First-principles data

1. α-AlF<sub>3</sub>(01-12) plus one AlF<sub>3</sub> unit, reaction Al(acac)3* → Al(acac)3(g) at the added Al atom (originally bonded to 5 F), surface unit cell of 1.92 nm²: rev-vdW-DF2//r2SCAN+rVV10 (remark: not checked against measurements; a state may be metastable; crowded by its periodic images) desorption energy of the etch product 3.12 eV
2. fluorinated α-Al<sub>2</sub>O<sub>3</sub>(0001) with 15.3×10¹⁴ F/cm², reaction AlCl* + 2 F* → Al vacancy + AlF2Cl(g) at a top Al atom (originally bonded to 3 O and 3 F), surface unit cell of 1.37 nm²: RPBE//r2SCAN+rVV10 (remark: not checked against measurements) desorption energy of the etch product 1.35 eV
3. a-HfO<sub>2</sub> with an areal fluorine density of 6.7×10¹⁴ cm⁻², reaction Hf(CH3)2* + 2 F* → Hf vacancy + HfF2(CH3)2(g) at a top Hf atom (originally bonded to 5 F and 1 O), surface unit cell of 1.19 nm²: r2SCAN+rVV10 (remark: not checked against measurements; a state may be metastable; one patch of a glass that a learned potential made; the surface is metastable, as it has a lower form) desorption energy of the etch product 3.91 eV